Computed values

W(110) (clean) vs. a-HfO2 (6.7 OH nm⁻²), initial uptake of WCl5 with no inhibitor, at 10 Pa precursor by transition-state theory on rev-vdW-DF2//r2SCAN+rVV10 (no better than guessing on published processes) (remark: this method missed its lab check on sticking probabilities; first steps on ideal surfaces, not a film's selectivity; one patch of a glass that a learned potential made; this approach missed its lab check on selectivity; uptake on HfO2 may be too high; uptake on W(110) may be too high) → log10 of the W(110)/HfO2 uptake rate ratio at 250 °C 0.0, log10 of the W(110)/HfO2 uptake rate ratio at 400 °C 0.0, log10 of the W(110)/HfO2 uptake rate ratio at 550 °C 0.0